Compound, Space group, Theory, Energy of formation [eV/atom], observed
La2Fe5Ni12, No. 194, r2SCAN, -0.1, -
Rb2RuTaO6, No. 44, r2SCAN+rVV10, -2.1, -
thiospinel Co2MnS4, -, PBE, -0.5, -
BrF2, No. 1, r2SCAN+rVV10, -0.8, -
Fe4Se5, No. 85, r2SCAN, -0.4, -
Li2CaPb, No. 225, r2SCAN+rVV10, -0.5, -
Cs3NiO2(O2)2, No. 15, r2SCAN+U, -1.1, -
rock salt BaSe, No. 225, r2SCAN, -2.4, formation enthalpy = -89 kcal/mol (298.15 K)
LuTlPo2, No. 194, r2SCAN+rVV10, -0.9, -
Fe3V3Mo2O18, No. 11, r2SCAN+U, -2.0, -
PbS, No. 146, PBE, -0.4, "PbS (rocksalt, Fm-3m): formation enthalpy = -98.3 kJ/mol (300 K)"
olivine-type Na2ZnCl4, -, r2SCAN, -1.8, -